According to r2SCAN, Heusler Ni₂MnIn has a density of 8.71 g/cm³, an energy above the lowest-energy combination of other phases of 49 meV atom⁻¹, a cohesive energy (E_coh) of 3.94 eV atom⁻¹ and a total DOS at the Fermi energy of 0.83 per eV per atom.

According to r²SCAN+rVV10, In6Se3S2 in P21/m has a density of 5.22 g/cm³, an energy above the lowest-energy combination of other phases of 124 meV atom⁻¹ and a cohesive energy (E_coh) of 3.23 eV atom⁻¹.

At the r²SCAN+rVV10 level, TiTaSe in P4/nmm shows a density of 9.21 g/cm³, an energy above the lowest-energy combination of other phases of 20 meV atom⁻¹, a cohesive energy (E_coh) of 6.18 eV atom⁻¹ and a total DOS at the Fermi energy of 0.55 per eV per atom.

According to PBEsol, Ti₅Sn₃O in No. 193 has a density of 6.95 g/cm³, an energy above the lowest-energy combination of other phases of 6 meV atom⁻¹ and a total DOS at the Fermi energy of 0.60 per eV per atom.

At the r2SCAN level, ScNi₄P₃ in No. 62 shows a density of 5.88 g/cm³, an energy above the lowest-energy combination of other phases of -3 meV atom⁻¹, a cohesive energy (E_coh) of 4.95 eV atom⁻¹ and a total DOS at the Fermi energy of 0.52 per eV per atom.

According to r2SCAN, Na2Sn3O7 in Pnma has a density of 5.59 g/cm³, an energy above the lowest-energy combination of other phases of 43 meV atom⁻¹ and a cohesive energy (E_coh) of 4.51 eV atom⁻¹.

At the r²SCAN+rVV10 level, LuBiO3 in R3c shows a density of 9.64 g/cm³, an energy above the lowest-energy combination of other phases of 41 meV atom⁻¹ and a cohesive energy (E_coh) of 5.73 eV atom⁻¹.

According to r²SCAN+rVV10, BaPd₂Sn in No. 62 has a density of 8.13 g/cm³, an energy above the lowest-energy combination of other phases of 16 meV atom⁻¹, a cohesive energy (E_coh) of 4.35 eV atom⁻¹ and a total DOS at the Fermi energy of 0.47 per eV per atom.

At the r2SCAN level, Ba₂CdGe₃ in No. 12 shows a density of 5.74 g/cm³, an energy above the lowest-energy combination of other phases of 25 meV atom⁻¹, a cohesive energy (E_coh) of 3.38 eV atom⁻¹ and a total DOS at the Fermi energy of 0.34 per eV per atom.

At the r²SCAN+rVV10 level, K₂PdSe₂ in No. 71 shows a density of 4.30 g/cm³, an energy above the lowest-energy combination of other phases of -62 meV atom⁻¹ and a cohesive energy (E_coh) of 3.39 eV atom⁻¹.

According to r2SCAN, Zr₃Mn₄Si₄ in No. 71 has a density of 5.87 g/cm³, an energy above the lowest-energy combination of other phases of 33 meV atom⁻¹, a cohesive energy (E_coh) of 5.09 eV atom⁻¹ and a total DOS at the Fermi energy of 0.40 per eV per atom.

According to r²SCAN+rVV10, Zn₄TeS₃ in No. 160 has a density of 4.71 g/cm³, an energy above the lowest-energy combination of other phases of 63 meV atom⁻¹ and a cohesive energy (E_coh) of 3.11 eV atom⁻¹.

According to HSE06, Bi₂Te in No. 164 has a density of 8.51 g/cm³ and an energy above the lowest-energy combination of other phases of 6 meV atom⁻¹.

According to r2SCAN, Sr₃Zr₂O₇ in No. 36 has a density of 5.21 g/cm³, an energy above the lowest-energy combination of other phases of 7 meV atom⁻¹ and a cohesive energy (E_coh) of 6.54 eV atom⁻¹.

According to r2SCAN, Fe₃Ni₂ in No. 139 has a density of 8.35 g/cm³, an energy above the lowest-energy combination of other phases of 16 meV atom⁻¹, a cohesive energy (E_coh) of 4.73 eV atom⁻¹ and a total DOS at the Fermi energy of 0.68 per eV per atom.

At the rev-vdW-DF2 level, Bi₂O₂(C₄O₄) in No. 12 shows a density of 5.96 g/cm³ and an energy above the lowest-energy combination of other phases of 290 meV atom⁻¹.